Computed values

DFT (r2SCAN) predicts that C on As's site next to Te on As's site in zinc-blende GaAs (space group F-43m) (charge 0, Cs symmetry) has an average distance between the defect C and its 4 neighbouring Ga atoms in a supercell of 64 lattice sites sampled at a single k-point of 2.048 Å and a net spin magnetic moment of 0 μ_B.